First-principles data

## tetragonal CrIrNV<sub>2</sub> in P4/mmm, No. 123
r2SCAN meta-GGA results
formation energy: -0.7 eV/atom

## MnIrPt14 in Amm2
r2SCAN meta-GGA results
formation energy: -0.1 eV/atom

## monoclinic Ba<sub>4</sub>Bi<sub>3</sub>O<sub>12</sub>Sb in C2/m, No. 12
r2SCAN meta-GGA results
formation energy: -2.1 eV/atom

## C11H15NO5 in P-1
r²SCAN+rVV10 results
formation energy: -0.3 eV/atom

## Rb3SrHg2Cl9 in P-3m1
r²SCAN+rVV10 results
formation energy: -1.8 eV/atom

## YVFe2 in P4/mmm
r2SCAN meta-GGA results
formation energy: 0.2 eV/atom

## monoclinic GaNa<sub>5</sub>Sn<sub>2</sub> in P2<sub>1</sub>/m, No. 11
r2SCAN meta-GGA results
formation energy: -0.2 eV/atom

## monoclinic As<sub>2</sub>Ba<sub>2</sub>Zn in P2<sub>1</sub>/c, No. 14
r²SCAN+rVV10 results
formation energy: -1.1 eV/atom